First-principles data

| compound | symmetry | method | largest lasting moment of a d shell in the paramagnet [μB] | largest instantaneous moment of a d shell [μB] | mass enhancement of the quasiparticles |
|---|---|---|---|---|---|
| NiCo4 | Immm | PBEsol+DMFT | 0.910 | 1.652 | 2.378 |